At the DD-PBE0 on HSE06 geometries level, the O–S complex (O_As–S_As) in zinc-blende gallium(III) arsenide [F-43m] (charge +1, spin 1/2, about Cs symmetry, nucleus: As with 4 Ga at 2.43 to 2.46 Å, 6.19 Å from the atom with the most spin) (remark: this charge is never the stable one; the isotropic part lacks core polarization) shows a ⁷⁵As isotropic hyperfine coupling constant a_iso of 15.0 MHz and a ⁷⁵As dipolar hyperfine coupling A_dip (A∥ = A_iso + 2A_dip) of 4.65 MHz.